compound & system & functional & remark & mean energy of the second-lowest majority-spin Ti d level in the conduction band (above the valence band edge) [eV] & bottom of the second-lowest majority-spin Ti d level in the conduction band (above the valence band edge) [eV] & top of the second-lowest majority-spin Ti d level in the conduction band (above the valence band edge) [eV] & filling of the second-lowest majority-spin Ti d level in the conduction band [%] & share on Ti of the second-lowest majority-spin Ti d level in the conduction band [%] \\
\hline
β-phase Ga$_2$O$_3$ (C2/m) at a doping level of 3.2×10²¹ cm⁻³ (Ti substituting for 8.33% of the Ga atoms) & periodic supercell, dopant charge state q = 0, site next to 6 O, undoped r2SCAN cell parameters, SOC not included & r2SCAN & not checked against measurements; dopant states pin the Fermi level, so the carrier count is an estimate & 4.57 & 4.29 & 4.90 & 0.0 & 82 \\